Computed values

HSE06 run on D03 Ta3W (Fm-3m) finished: volume = 17 Å³ per atom
HISS run on Sc2HfN3 (P-3m1) finished: theoretical band gap = 0.0 eV
rMS-RPBEl run on SrPtO3 (P6322) finished: formation energy = -1.4 eV per atom
r2SCAN+SOC run on ZnCd5S4Te2 (P1) finished: formation energy = -0.7 eV per atom
r2SCAN run on Cd3SnS2Te2 (P3m1), P = 6 GPa finished: lowest optical phonon at the zone centre (negative if imaginary) = -37.80 cm⁻¹
AM05 run on Lu4SnC2Bi (P-6m2) finished: volume = 20 Å³ per atom
optB88-vdW run on Rb2SrMgSb2 (P-4m2), constrained to the Rb2CaMgSb2 lattice finished: theoretical smallest direct gap = 1.168 eV
N12 run on TaVIr2O8 (Immm), (001) plane strained biaxially by -0.5% finished: net magnetic moment = 0.0 μB per atom
PBEsol run on La3SnO (Imm2) finished: density of states within about 0.2 eV of the Fermi level = 0.848 states/eV per atom, shear modulus (Hill average) = 21.63 GPa, Young's modulus (Hill average) = 57.43 GPa, Drude plasma energy (mean over directions) = 2.800 eV, resistivity times mean free path, ρλ (mean over directions) = 20.33 10⁻¹⁶ Ω m², Poisson's ratio (Hill average) = 0.327
HSE06 run on V3Ru (Fm-3m) finished: theoretical band gap = 0.0 eV
MS1 run on RhAgTe4 (P2/m) finished: volume = 26 Å³ per atom
PBEsol+DMFT run on SrHfPd2 (P4/mmm) finished: largest lasting moment of a d shell in the paramagnet = 0.014 μB, largest instantaneous moment of a d shell = 0.703 μB, mass enhancement of the quasiparticles = 1.005